## YNbN2O [#26]
LAK results
volume: 13.4 Å³ per atom

## Zr4Fe2As3 [#38]
r2SCAN results
volume: 17.3 Å³ per atom

## InAl5Sb6 [#6]
LDA results
volume: 29.2 Å³ per atom

## LiLaSn2 [#63]
PBEsol results
volume: 24.3 Å³ per atom

## Ir4Bi3SbSe4 [#146]
r2SCAN results
volume: 21.0 Å³ per atom

## InCrO2 [#166]
r2SCAN results
volume: 12.7 Å³ per atom

## MnFe3Co3 [#42]
PBEsol results
volume: 10.8 Å³ per atom

## ordered In0.25Al0.5Ga0.25As0.5Sb0.5 [#8]
N12 results
volume: 26.7 Å³ per atom

## SrLa2 [#164]
r2SCAN+D4 results
volume: 42.6 Å³ per atom

## AgAuTe [C2/m]
PET-OMat-S (machine-learned potential) results
remark: doubtful: it relaxed to a cell whose proportions differ from the given one's by over 8%
volume: 25.9 Å³ per atom

## BaMgPtGe2 [I-4m2]
PBEsol results
volume: 21.5 Å³ per atom

## ordered Sn0.25Ge0.75S0.25Te0.25Se0.5 [#6]
SevenNet-l3i5 (machine-learned potential) results
volume: 25.9 Å³ per atom